Simulation summary

- CoPTe in Pmn2₁, neutral Co on the P site (CoP), simulation box of 24 atoms: DFT (r2SCAN) average outward relaxation of the first-neighbor shell around the defect 0.006 Å, greatest distance moved by any host atom 0.170 Å
- GeSi₂ in P2/m, neutral Ge vacancy (VGe) (site 2 of 2), simulation box of 48 atoms: DFT (r2SCAN) average outward relaxation of the first-neighbor shell around the defect -0.161 Å, greatest distance moved by any host atom 0.268 Å
- Pb₈S₅SeTe₂ in P2/m, neutral Pb on the S site (PbS) (site 3 of 3), simulation box of 32 atoms: DFT (r2SCAN) average outward relaxation of the first-neighbor shell around the defect 0.133 Å, greatest distance moved by any host atom 0.267 Å
- ordered Sn₀.₂Ge₀.₆Si₀.₂ in Cm, neutral Ge vacancy (VGe) (next to 3 Si and 1 Sn), simulation box of 30 atoms: DFT (r2SCAN) average outward relaxation of the first-neighbor shell around the defect -0.530 Å, greatest distance moved by any host atom 2.284 Å
- TaMo₄N₅ in Amm2, neutral N vacancy (VN) (site 2 of 5), simulation box of 50 atoms: DFT (r2SCAN) average outward relaxation of the first-neighbor shell around the defect -0.001 Å, greatest distance moved by any host atom 0.084 Å
- InNH5OF4 in P-1, neutral H vacancy (site 2 of 5), 24-atom cell: DFT (r2SCAN) (remark: doubtful) average outward relaxation of the first-neighbor shell around the defect 0.220 Å, greatest distance moved by any host atom 0.253 Å
- Mg2Zn4S3Se3 in Cm, neutral Zn vacancy (site 4 of 4), 24-atom cell: DFT (PBEsol) average outward relaxation of the first-neighbor shell around the defect -0.050 Å, greatest distance moved by any host atom 0.097 Å
- Cs₂SnBrI₃ in Immm, neutral Sn vacancy (VSn), simulation box of 35 atoms: DFT (r2SCAN) average outward relaxation of the first-neighbor shell around the defect 0.138 Å, greatest distance moved by any host atom 0.347 Å
- W3Si5C8 in Pm, neutral C vacancy (site 6 of 8), 64-atom cell: DFT (r2SCAN) average outward relaxation of the first-neighbor shell around the defect 0.353 Å, greatest distance moved by any host atom 0.868 Å
- CdZn7SeTe7 in Pm, neutral Te vacancy (site 3 of 7), 32-atom cell: DFT (r2SCAN) average outward relaxation of the first-neighbor shell around the defect -0.100 Å, greatest distance moved by any host atom 1.277 Å
- TiCoAl4 in Amm2, neutral Al-on-Co antisite, 36-atom cell: DFT (r2SCAN) average outward relaxation of the first-neighbor shell around the defect 0.052 Å, greatest distance moved by any host atom 0.152 Å
- Sc₂MoO₆ in P4₂/mnm, neutral Sc vacancy (VSc), simulation box of 36 atoms: DFT (r2SCAN) average outward relaxation of the first-neighbor shell around the defect 0.133 Å, greatest distance moved by any host atom 0.722 Å
- Ba₂Au₃AgGa₄ in P-4m2, neutral Ga on the Au site (GaAu) (5-fold site), simulation box of 30 atoms: DFT (r2SCAN) average outward relaxation of the first-neighbor shell around the defect -0.038 Å, greatest distance moved by any host atom 0.135 Å
- AuO in C2/c, neutral Au vacancy (VAu) (next to 2 O), simulation box of 32 atoms: DFT (r2SCAN) average outward relaxation of the first-neighbor shell around the defect 0.008 Å, greatest distance moved by any host atom 0.073 Å
- Y₂Au₂In in P4/mbm, neutral Y vacancy (VY), simulation box of 30 atoms: DFT (r2SCAN) average outward relaxation of the first-neighbor shell around the defect -0.051 Å, greatest distance moved by any host atom 0.138 Å
- Ba₂Sc₂O₅ in Ima2, neutral O vacancy (VO) (6-fold site), simulation box of 36 atoms: DFT (r2SCAN) average outward relaxation of the first-neighbor shell around the defect 0.166 Å, greatest distance moved by any host atom 0.792 Å